First-principles data

BaMgTl in #129 by r2SCAN → Im ε_inter at ħω = 0.5 eV 24, Im ε_inter at ħω = 0.75 eV 24, Im ε_inter at ħω = 1 eV 12, Im ε_inter at ħω = 1.25 eV 18, Im ε_inter at ħω = 1.5 eV 24, Im ε_inter at ħω = 2 eV 14
Pt₉Cu₂Au in #123 by r2SCAN → Im ε_inter at ħω = 3 eV 9.6, Im ε_inter at ħω = 5 eV 4.5
ScMgPtGa in #216 by r2SCAN → Im ε_inter at ħω = 0.5 eV 43, Im ε_inter at ħω = 0.75 eV 63, Im ε_inter at ħω = 1 eV 38, Im ε_inter at ħω = 1.25 eV 16, Im ε_inter at ħω = 1.5 eV 9.5, Im ε_inter at ħω = 2 eV 8.0
Zr₂CuGa₂ in #127 by r2SCAN → Im ε_inter at ħω = 3 eV 13, Im ε_inter at ħω = 5 eV 8.8
CoNi₂Cu in #47 by r2SCAN → Im ε_inter at ħω = 3 eV 11, Im ε_inter at ħω = 5 eV 4.3
Ti5Fe4Pt in P4/mmm by r2SCAN → Im ε_inter at ħω = 0.5 eV 66, Im ε_inter at ħω = 0.75 eV 40, Im ε_inter at ħω = 1 eV 31, Im ε_inter at ħω = 1.25 eV 28, Im ε_inter at ħω = 1.5 eV 24, Im ε_inter at ħω = 2 eV 17
LaPtGa2Al in Imm2 by r2SCAN → Im ε_inter at ħω = 3 eV 13, Im ε_inter at ħω = 5 eV 8.8
InSb₂Se in #8 by r2SCAN+rVV10 → Im ε_inter at ħω = 3 eV 18, Im ε_inter at ħω = 5 eV 5.8
LaMgCu₂Si₂ in #164 by r2SCAN → Im ε_inter at ħω = 3 eV 14, Im ε_inter at ħω = 5 eV 9.0
TaNbVW in #216 by r2SCAN → Im ε_inter at ħω = 3 eV 20, Im ε_inter at ħω = 5 eV 15
W₂RhIr₂B₅ in #44 by r2SCAN → Im ε_inter at ħω = 0.5 eV 42, Im ε_inter at ħω = 0.75 eV 46, Im ε_inter at ħω = 1 eV 38, Im ε_inter at ħω = 1.25 eV 32, Im ε_inter at ħω = 1.5 eV 30, Im ε_inter at ħω = 2 eV 22
Sb₃Te in #63 by r2SCAN+rVV10 → Im ε_inter at ħω = 3 eV 5.2, Im ε_inter at ħω = 5 eV 1.8
Mn₂NbSi in #225 by r2SCAN → Im ε_inter at ħω = 3 eV 19, Im ε_inter at ħω = 5 eV 15
TiZn₁₆ in #63 by r2SCAN → Im ε_inter at ħω = 0.5 eV 84, Im ε_inter at ħω = 0.75 eV 68, Im ε_inter at ħω = 1 eV 71, Im ε_inter at ħω = 1.25 eV 57, Im ε_inter at ħω = 1.5 eV 51, Im ε_inter at ħω = 2 eV 41
PdSn₃ in #64 by r2SCAN → Im ε_inter at ħω = 3 eV 15, Im ε_inter at ħω = 5 eV 5.5
Pt₆InBi in #123 by r2SCAN → Im ε_inter at ħω = 0.5 eV 18, Im ε_inter at ħω = 0.75 eV 23, Im ε_inter at ħω = 1 eV 29, Im ε_inter at ħω = 1.25 eV 33, Im ε_inter at ħω = 1.5 eV 38, Im ε_inter at ħω = 2 eV 37
C15 GdMg₂ by r2SCAN → Im ε_inter at ħω = 0.5 eV 86, Im ε_inter at ħω = 0.75 eV 52, Im ε_inter at ħω = 1 eV 39, Im ε_inter at ħω = 1.25 eV 28, Im ε_inter at ħω = 1.5 eV 22, Im ε_inter at ħω = 2 eV 13
LaTaGe₃ in #194 by r2SCAN → Im ε_inter at ħω = 0.5 eV 26, Im ε_inter at ħω = 0.75 eV 28, Im ε_inter at ħω = 1 eV 24, Im ε_inter at ħω = 1.25 eV 14, Im ε_inter at ħω = 1.5 eV 18, Im ε_inter at ħω = 2 eV 25
Cu3Ag in P-1 by r2SCAN → Im ε_inter at ħω = 0.5 eV 10, Im ε_inter at ħω = 0.75 eV 2.7, Im ε_inter at ħω = 1 eV 1.1, Im ε_inter at ħω = 1.25 eV 0.56, Im ε_inter at ħω = 1.5 eV 0.35, Im ε_inter at ħω = 2 eV 5.7
Mg5Pd6Pt in Immm by r2SCAN → Im ε_inter at ħω = 3 eV 8.7, Im ε_inter at ħω = 5 eV 4.9
CoSn4 in P3121 by r2SCAN → Im ε_inter at ħω = 0.5 eV 55, Im ε_inter at ħω = 0.75 eV 49, Im ε_inter at ħω = 1 eV 52, Im ε_inter at ħω = 1.25 eV 49, Im ε_inter at ħω = 1.5 eV 53, Im ε_inter at ħω = 2 eV 45
Sr₂PtAl in #160 by r2SCAN+rVV10 → Im ε_inter at ħω = 3 eV 3.0, Im ε_inter at ħω = 5 eV 3.0
ZrNi₄Ag in #216 by r2SCAN → Im ε_inter at ħω = 3 eV 14, Im ε_inter at ħω = 5 eV 8.3
Zr₆Pb₂O in #128 by r2SCAN → Im ε_inter at ħω = 3 eV 15, Im ε_inter at ħω = 5 eV 13
TiTa3N4 in Pm-3m by r2SCAN → Im ε_inter at ħω = 3 eV 2.0, Im ε_inter at ħω = 5 eV 4.0
YScIr₂ in #123 by r2SCAN → Im ε_inter at ħω = 0.5 eV 64, Im ε_inter at ħω = 0.75 eV 66, Im ε_inter at ħω = 1 eV 50, Im ε_inter at ħω = 1.25 eV 32, Im ε_inter at ħω = 1.5 eV 21, Im ε_inter at ħω = 2 eV 11
Y2IrPd in P4/mmm by r2SCAN → Im ε_inter at ħω = 3 eV 7.7, Im ε_inter at ħω = 5 eV 11
Mg4PtAu3 in P4/mmm by r2SCAN → Im ε_inter at ħω = 0.5 eV 97, Im ε_inter at ħω = 0.75 eV 45, Im ε_inter at ħω = 1 eV 36, Im ε_inter at ħω = 1.25 eV 28, Im ε_inter at ħω = 1.5 eV 24, Im ε_inter at ħω = 2 eV 12
AgAu₂Bi in #123 by r2SCAN → Im ε_inter at ħω = 3 eV 11, Im ε_inter at ħω = 5 eV 5.4
La₂Zn₂Al in #65 by r2SCAN → Im ε_inter at ħω = 3 eV 9.1, Im ε_inter at ħω = 5 eV 7.2
SrAu₄Ga₈Si in #99 by r2SCAN → Im ε_inter at ħω = 0.5 eV 109, Im ε_inter at ħω = 0.75 eV 52, Im ε_inter at ħω = 1 eV 41, Im ε_inter at ħω = 1.25 eV 27, Im ε_inter at ħω = 1.5 eV 23, Im ε_inter at ħω = 2 eV 22
Fe₂Pd in #227 by r2SCAN → Im ε_inter at ħω = 3 eV 21, Im ε_inter at ħω = 5 eV 6.3